Computed values

| formula | case | method | remark | ΔBE(In 3d) relative to the In mean in the defect-free film [eV] |
|---|---|---|---|---|
| amorphous InGaZnO4 (cooled at 270 K/ps) | In atom (with a share of the trapped electrons; neighbours O at 2.15, 2.16, 2.27, 2.34 and 2.37 Å; nearest metal Ga at 2.60 Å; 2.34 Å from the defect) at an O vacancy holding one H (charge -1; as H on metal; the missing O was bonded to 1 In, 1 Ga and 2 Zn; nearest metals Ga at 1.9 Å, Zn at 2.1 Å, In at 2.3 Å, Ga at 2.4 Å and Zn at 2.5 Å) | LAK ΔSCF on r2SCAN geometries | not checked against measurements; a learned potential made the glass; metals trap two of the electrons, and in HSE06 such forms are almost never as stable as charge +1; without the cell's charged background, about 0.2 eV higher per unit of positive charge | -0.72 |